We ran BEEF-vdW, on RPBE's structures on the (001) facet of Pt5S4 [P21/c, #14] and found that its BEEF-vdW oxygen adsorption energy E_ads is 1.56 eV, its E_ads of OOH (BEEF-vdW) is 3.96 eV and its BEEF-vdW adsorption energy of O relative to that of OOH is -2.40 eV.
We ran BEEF-vdW, on RPBE's structures on the (20-1) facet of Sm3Pt8Ge3 [C2/m, #12] and found that its BEEF-vdW oxygen adsorption energy E_ads is -0.68 eV, its E_ads of CO (BEEF-vdW) is -0.64 eV and its BEEF-vdW adsorption energy of O relative to that of CO is -0.04 eV.
We ran BEEF-vdW, on RPBE's structures on the (111) facet of Ta4BeB3 [Pmm2, #25] (slab: large) and found that its BEEF-vdW oxygen adsorption energy E_ads is -2.74 eV.
We ran BEEF-vdW, on RPBE's structures on the (100) facet of B1 scandium(III) nitride and found that its BEEF-vdW oxygen adsorption energy E_ads is 0.92 eV.
When the (001) facet of Hf4PtAg [P4/mmm, #123] is calculated with BEEF-vdW, on RPBE's structures, the BEEF-vdW oxygen adsorption energy E_ads is -2.73 eV.